Calculated properties

[r2SCAN on rescaled RPBE geometries] cubic cobalt (Fm-3m), Ar–vacancy complex, ferromagnetic, vacancies at their equilibrium concentration, Ar at 1 bar, compounds excluded (remark: not checked against measurements; this functional tends to overestimate metals' moments): log10 of the solubility in Ar atoms per host atom (100 °C) = -116.2, log10 of the solubility in Ar atoms per host atom (400 °C) = -67.1, log10 of the solubility in Ar atoms per host atom (800 °C) = -44.3